r²SCAN+rVV10 on rescaled r²SCAN geometries predicts that a S interstitial in molybdenum disilicide in I4/mmm, no. 139 (P_H$_{2}$S = P_H$_{2}$ = 1 bar, solid solution only, compounds not considered) (remark: not checked against measurements) has a log10 of the solubility in S atoms per host atom (100 °C) of -90.6, a log10 of the solubility in S atoms per host atom (400 °C) of -51.3 and a log10 of the solubility in S atoms per host atom (800 °C) of -33.0.